Calculated properties

* InGaSe in R-3m: r2SCAN+rVV10 ΔEf -0.4 eV atom⁻¹
* potassium bismuth technetium oxide (KBiTc2O6) in Pmn21: r2SCAN+rVV10 ΔEf -1.7 eV atom⁻¹
* anti-Ruddlesden–Popper Ca4As2O(001) surface: r2SCAN+rVV10 valence band maximum below the vacuum level 3.6 eV
* Sr3MgAs6O18I2 in P3: r2SCAN+rVV10 mass density 4.73 g/cm^3, energy above the convex hull of competing phases 17 meV/atom, cohesive energy of the solid 4.61 eV atom⁻¹
* FeSc2TaS6 in F222: r2SCAN+rVV10 maximum local magnetic moment 3.56 μB, Js 0.00 T, modulus of the electron spin polarization P(EF) 0.00 %, energy advantage of parallel spin alignment over the best alternative arrangement -9 meV per magnetic atom
* tin oxide (SnO2) in P-31m: r2SCAN+U+rVV10 net magnetic moment μ 0.0 μB per atom
* CaSmAlTiO6(112) surface in Pc: DFT (r2SCAN) specific surface energy 1.5 J/m²
* Zr-Co-Ni compound ZrCoNi4 in F-43m: DFT (r2SCAN) incompressibility 194 GPa
* barium iron indium oxide (BaFeInO4) in Pc: r2SCAN+U volume 14 Å³/atom
* yttrium cobalt titanium nitride (YCo3Ti2N4) in C2/m: DFT (r2SCAN) mass density 6.25 g/cm^3, energy above the convex hull of competing phases 141 meV/atom, cohesive energy of the solid 5.74 eV atom⁻¹, D(EF) 0.38 per eV per atom
* ilmenite-type ZnGeO3: DFT (r2SCAN) volume 10 Å³/atom
* sodium nickel aluminum oxide (Na10Ni7Al12O36) in C2: DFT (r2SCAN) rigidity modulus 57 GPa, elastic modulus (E) 144 GPa
* La2HfO4 in I4/mmm: DFT (r2SCAN) mass density 7.38 g/cm^3, energy above the convex hull of competing phases 133 meV/atom, cohesive energy of the solid 7.01 eV atom⁻¹
* ScCrCAs(21-30) surface in P63mc: DFT (r2SCAN) specific surface energy 1.5 J/m²
* indium ruthenium oxide (InRuO4) in Pnc2: DFT (r2SCAN) mass density 6.68 g/cm^3, energy above the convex hull of competing phases 19 meV/atom, cohesive energy of the solid 4.70 eV atom⁻¹
* Co3Ga in P4/mmm, (102) surface: DFT (r2SCAN) vacuum work function 4.8 eV